With LDA, we obtain for the (100) surface of PdZnAl4 in I422 (12.4 Å film) (remark: doubtful) a near-Fermi-level density of states (DOS, window half-width ≈ 0.2 eV) of 0.403 states/eV per atom.
As measured, MnO (Fm-3m) has an ordered moment of 4.79 μB (for Mn). With optB88-vdW, we obtain for rock-salt MnO in Fm-3m (remark: not the ground state) a near-Fermi-level density of states (DOS, window half-width ≈ 0.2 eV) of 0.479 states/eV per atom, a mean Fermi speed of 3.552 10⁵ m/s, a spin polarisation of the electronic states near the Fermi level of 39.09 % and a max. atomic spin moment m_s of 4.380 μB.
Calculations on the (010) surface of Ti2SiGe in P21/m (5.4 Å film) with GGA-PBEsol yield a near-Fermi-level density of states (DOS, window half-width ≈ 0.2 eV) of 0.536 states/eV per atom.
Calculations on a 2D form of HfVSe4 in P2/m, monoclinic (1-layer-thick film) with GGA-PBEsol yield a near-Fermi-level density of states (DOS, window half-width ≈ 0.2 eV) of 0.423 states/eV per atom, a spin polarisation of the electronic states near the Fermi level of 77.12 % and a max. atomic spin moment m_s of 1.490 μB.
With GGA-PBE, we obtain for the (010) surface of WTiIr2O8 in Immm (9.7 Å film) a near-Fermi-level density of states (DOS, window half-width ≈ 0.2 eV) of 0.700 states/eV per atom.
Calculations on the (10-10) surface of PdAuSn2 in P-3m1 (3.7 Å film) with r²SCAN (remark: doubtful: the k-mesh, or the interpolation on it, may be too coarse) yield a near-Fermi-level density of states (DOS, window half-width ≈ 0.2 eV) of 0.512 states/eV per atom.
With GGA-PBEsol, we obtain for the (0001) LiZn3 surface in P63/mmc, hexagonal (thickness t = 8.7 Å) a near-Fermi-level density of states (DOS, window half-width ≈ 0.2 eV) of 0.317 states/eV per atom.
Calculations on the (100) WRuO4 surface in Cmmm, orthorhombic (thickness t = 6.8 Å) with GGA-PBE yield a near-Fermi-level density of states (DOS, window half-width ≈ 0.2 eV) of 0.687 states/eV per atom.
Calculations on a thin film exposing the (111) face of Ni (approx. thickness 14 Å, Pd instead of the outermost Ni) with GGA-PBEsol yield a near-Fermi-level density of states (DOS, window half-width ≈ 0.2 eV) of 1.405 states/eV per atom, a spin polarisation of the electronic states near the Fermi level of -72.65 % and a max. atomic spin moment m_s of 0.732 μB.
With GGA-PBEsol, we obtain for the (11-20) MnHgTe2 surface in R3m, rhombohedral (thickness t = 6.8 Å) (remark: not the ground state; doubtful) a near-Fermi-level density of states (DOS, window half-width ≈ 0.2 eV) of 0.172 states/eV per atom and a spin polarisation of the electronic states near the Fermi level of -43.95 %.
With MS2, we obtain for HfSi in P63/mmc (remark: doubtful) a near-Fermi-level density of states (DOS, window half-width ≈ 0.2 eV) of 0.267 states/eV per atom and a mean Fermi speed of 5.182 10⁵ m/s.
With rSCAN, we obtain for HfSe in P-6m2, hexagonal a near-Fermi-level density of states (DOS, window half-width ≈ 0.2 eV) of 0.077 states/eV per atom.